Computed values

reaction PtO(Cp)* → Pt(Cp)* + O* on Pt(111) / rev-vdW-DF2 / stretched Pt-O bond length in the TS geometry (bond breaking) 2.39 Å / rigid-slab imaginary frequency at the first-order saddle point, given as a positive number 158 cm^-1 / net atomic Bader charges summed over the adsorbate in the transition state -0.42 e / ZPE difference between transition state and initial state -0.03 eV